First-principles data

| Crystal | Case | Method | Remark | Transition-state destabilisation relative to the clean surface, both energies referenced to the gas (positive = less stable) [eV] |
|---|---|---|---|---|
| reaction Mo((CH3)3CN)2(N(CH3)2)2* → Mo((CH3)3CN)(N(CH3)2)2* + (CH3)3CN* on Si-terminated tetragonal MoSi2(112) precovered with 4.8 Cl per nm² | 1.65 nm² cell | r²SCAN+rVV10//rev-vdW-DF2 | the same calculation in rev-vdW-DF2 missed its lab check on clean surfaces' barriers; the surface itself rearranges; the layer rearranges into a higher form than its reference, and a lower one may exist; the clean surface was searched harder than the layer; only an estimate, as no saddle converged; it binds differently on the clean surface; the clean surface's value is doubtful | 1.92 |
| the reaction SiHCl3* → SiCl3* + H* on Ru/Si-terminated CsCl-type RuSi(110) precovered with 16.5 Ru per nm² | 0.97 nm² cell | r²SCAN+rVV10//rev-vdW-DF2 | the same calculation in rev-vdW-DF2 missed its lab check on clean surfaces' barriers; the program warned about an electronic state; the clean surface's value is doubtful; the saddle is mainly another motion than the bond's breaking | -0.53 |
| reaction Si2H6* → 2 SiH3* on Si-terminated CoSi2(111) precovered with 3.4 (EtCp) per nm² | 1.49 nm² cell | r²SCAN+rVV10//rev-vdW-DF2 | the same calculation in rev-vdW-DF2 missed its lab check on clean surfaces' barriers; the layer has a lower arrangement that the search missed; DFT didn't follow the whole path; the clean surface's cell may differ in width | 1.37 |
| H abstraction from cod, Cu(hfac)(cod)* → Cu(cyclo[CCH2CH2CHCHCH2CH2CH])(hfac)* + H*, on CH3CH(CH2)CH3-covered (1.6 nm⁻²) θ-CuAl2(001) terminated by Al | 1.83 nm² cell, cod: 1,5-cyclooctadiene, hfac: hexafluoroacetylacetonate | r²SCAN+rVV10//rev-vdW-DF2 | the same calculation in rev-vdW-DF2 missed its lab check on clean surfaces' barriers; the layer has a lower arrangement that the search missed; the barrier may be too high, as the path starts above the reactants' lowest state; the barrier may be too low, as DFT didn't follow the whole path; the clean surface was searched harder than the layer; the clean surface's value is doubtful; it binds differently on the clean surface | -0.82 |
| Langmuir–Hinshelwood step CH3OH* + I* → CH3O* + HI* on the (321) surface of Mo precovered with 5.4 I per nm² | 1.11 nm² cell | optB88-vdW//rev-vdW-DF2 | the same calculation in rev-vdW-DF2 missed its lab check on clean surfaces' barriers; it binds differently on the clean surface | 1.50 |
| Rh(CH2CHCH2)3* → Rh(CH2CHCH2)2(CH2CHCH)* + H* on Rh(111) precovered with 10.2 O/nm² | 1.57 nm² cell | r²SCAN+rVV10//rev-vdW-DF2 | the same calculation in rev-vdW-DF2 missed its lab check on clean surfaces' barriers; the clean surface was searched harder than the layer; the slab's lower magnetic state isn't used; it binds differently on the clean surface | -0.16 |
| the reaction SiH2I2* → SiHI2* + H* on Si-terminated NiSi2(111) precovered with 1.7 PF3 per nm² | 1.15 nm² cell | optB88-vdW//rev-vdW-DF2 | the same calculation in rev-vdW-DF2 missed its lab check on clean surfaces' barriers; it binds differently on the clean surface | -0.15 |
| the reaction H2* → 2 H* on Al-terminated Al3Ti(110) precovered with 17.1 Al per nm² | 1.4 nm² cell | RPBE//rev-vdW-DF2 | DFT didn't follow the whole path; the clean surface's value is doubtful; it binds differently on the clean surface | 0.60 |
| the reaction Rh(Me-amd)(CO)* → Rh(Me-amd)* + CO* on Si-terminated MnP-type RhSi(011) (axes b < a < c) precovered with 15.2 Si per nm² | 1.58 nm² cell, Me-amd: N,N'-dimethylacetamidinate | r²SCAN+rVV10//rev-vdW-DF2 | the same calculation in rev-vdW-DF2 missed its lab check on clean surfaces' barriers; the barrier may be far too high, as the path may not begin at the reactant's lowest pose; the surface itself rearranges | -0.94 |
| reaction RuCp2* → Ru(Cp)* + (Cp)* on Ru(10-15) precovered with 8.9 CO per nm² | 1.69 nm² cell | r²SCAN+rVV10//rev-vdW-DF2 | the same calculation in rev-vdW-DF2 missed its lab check on clean surfaces' barriers; the saddle has no imaginary mode on a rigid slab | 2.46 |
| reaction SiH3CH3* → CH3* + SiH3* on Si-terminated TaSi2(10-12) precovered with 7.9 CH3O per nm² | 1.53 nm² cell | r²SCAN+rVV10//rev-vdW-DF2 | the same calculation in rev-vdW-DF2 missed its lab check on clean surfaces' barriers; the layer has a lower arrangement that the search missed; the barrier may be too high, as the path starts above the reactants' lowest state; the surface itself rearranges; counts from the reactant's rearranged layer; the top may be too high, as its layer is in a higher form than the reactant's; the search may have missed a lower arrangement of the layer; may include a further rebuilding of the surface; the clean surface's value is doubtful; it binds differently on the clean surface | 3.06 |
| reaction Ir(cod)(Cp)* → Ir(cyclo[CCH2CH2CHCHCH2CH2CH])(Cp)* + H* on Ir(111) precovered with 5.6 NH per nm² | 1.61 nm² cell, cod: 1,5-cyclooctadiene | rev-vdW-DF2 | this method missed its lab check on clean surfaces' barriers; the layer has a lower arrangement that the search missed; the layer rearranges into a higher form than its reference, and a lower one may exist; the search may have missed a lower arrangement of the layer; it binds differently on the clean surface | 1.18 |
| the reaction SiH2Cl2* → SiHCl2* + H* on Ni/Si-terminated NiSi(111) precovered with 1.9 Me-amd per nm² | 1.54 nm² cell, Me-amd: N,N'-dimethylacetamidinate | optB88-vdW//rev-vdW-DF2 | the same calculation in rev-vdW-DF2 missed its lab check on clean surfaces' barriers; the barrier may be too high, as the path starts above the reactants' lowest state; the layer rearranges into a higher form than its reference, and a lower one may exist; the search may have missed a lower arrangement of the layer; the saddle is mainly another motion than the bond's breaking; the clean surface's cell may differ in width | 0.04 |
| reaction TiCpCl3* + H* → TiCpCl2* + HCl* on Al-terminated γ-TiAl(110) precovered with 6.6 H per nm² | 1.37 nm² cell | rev-vdW-DF2 | this method missed its lab check on clean surfaces' barriers; the layer has a lower arrangement that the search missed; the path's real top is probably higher; only an estimate, as no saddle converged; it binds differently on the clean surface; the clean surface's value is doubtful | 0.09 |
| reaction Ni(CH2CHCH2)(Cp)* → Ni(cyclo[CCHCHCHCH])(CH2CHCH2)* + H* on Ni-terminated δ-Ni2Si(100) (axes b < a < c) precovered with 4.8 I per nm² | 1.05 nm² cell | r²SCAN+rVV10//rev-vdW-DF2 | the same calculation in rev-vdW-DF2 missed its lab check on clean surfaces' barriers; the layer rearranges into a higher form than its reference, and a lower one may exist; it binds differently on the clean surface | 2.57 |
| reaction SiH4* → SiH3* + H* on Si-terminated PtSi(011) (axes b < a < c) precovered with 3.8 CH2CHCH2 per nm² | 1.58 nm² cell | RPBE//rev-vdW-DF2 | the barrier may be too low, as DFT didn't follow the whole path; it binds differently on the clean surface | 0.63 |
| elementary step AlI3* → AlI2* + I* on the Al/Sc-terminated Al3Sc(111) surface precovered by 2.5 Me-amd nm⁻² | 2.03 nm² cell, Me-amd: N,N'-dimethylacetamidinate | RPBE//rev-vdW-DF2 | the clean surface's cell may differ in width | 1.03 |
| the reaction Si3H8* → SiH3SiH2* + SiH3* on Si-terminated NbSi2(10-12) precovered with 16.9 Nb per nm² | 1.53 nm² cell | optB88-vdW//rev-vdW-DF2 | the same calculation in rev-vdW-DF2 missed its lab check on clean surfaces' barriers; the surface itself rearranges; the layer rearranges into a lower form than its reference; the layer is metastable; only an estimate, as no saddle converged; a reactant or product has no intact minimum; the clean surface's value is doubtful | -1.26 |
| reaction RuCp2* → Ru(cyclo[CCHCHCHCH])(Cp)* + H* on Al-terminated RuAl(100) precovered with 16.1 H per nm² | 1.61 nm² cell | rev-vdW-DF2 | this method missed its lab check on clean surfaces' barriers; the barrier may be too high, as the path starts above the reactants' lowest state; the barrier may be too low, as DFT didn't follow the whole path; it binds differently on the clean surface | -1.27 |
| dissociation of adsorbed MoO2Br2 into adsorbed MoO2Br and adsorbed Br on the Si-terminated (110) surface of Mo3Si precovered with 7.4 Br per nm² | 1.35 nm² cell | optB88-vdW//rev-vdW-DF2 | the same calculation in rev-vdW-DF2 missed its lab check on clean surfaces' barriers; only an estimate, as no saddle converged; it binds differently on the clean surface | 4.04 |
| H loss from adsorbed AlH(CH3)2 to give Al(CH3)2* and H* on the Al/Rh termination of RhAl(110) after preadsorption of 7.9 CH3/nm² | 1.01 nm² cell | r²SCAN+rVV10//rev-vdW-DF2 | the same calculation in rev-vdW-DF2 missed its lab check on clean surfaces' barriers; the surface itself rearranges; the layer rearranges into a higher form than its reference, and a lower one may exist; it binds differently on the clean surface; the clean surface's value is doubtful | 2.09 |
| reaction Al(CH3)* → Al* + CH3* on Al-terminated Al3Ta(110) precovered with 9.3 C per nm² | 1.4 nm² cell | RPBE//rev-vdW-DF2 | the layer has a lower arrangement that the search missed; the surface itself rearranges; counts from the reactant's rearranged layer; the top may be too high, as its layer is in a higher form than the reactant's; the search may have missed a lower arrangement of the layer; may include a further rebuilding of the surface; it binds differently on the clean surface | -1.04 |
| surface reaction SiH2I2* → SiHI2* + H* over CoSi(100) (Co/Si termination) at an iPr-amd coverage of 1.3 per nm² | 1.56 nm² cell, iPr-amd: N,N'-diisopropylacetamidinate | rev-vdW-DF2 | this method missed its lab check on clean surfaces' barriers; the clean surface's cell may differ in width; the clean surface's value is doubtful | 0.00 |
| decomposition of Ti(C6H6)2* to Ti(C6H6)* + C6H6* on C54-structured TiSi2(111) with Si termination and a precoverage of 8.8 Si/nm² | 1.82 nm² cell | optB88-vdW//rev-vdW-DF2 | the same calculation in rev-vdW-DF2 missed its lab check on clean surfaces' barriers; the search may have missed a lower arrangement of the layer; DFT didn't follow the whole path; the clean surface's value is doubtful | -0.84 |
| the reaction Ni(iPr-amd)2* → Ni(iPr-amd)* + iPr-amd* on Al/Ni-terminated NiAl(110) precovered with 2.4 CH3 per nm² | 1.64 nm² cell, iPr-amd: N,N'-diisopropylacetamidinate | RPBE//rev-vdW-DF2 | the clean surface was searched harder than the layer; only an estimate, as no saddle converged; it binds differently on the clean surface | 0.63 |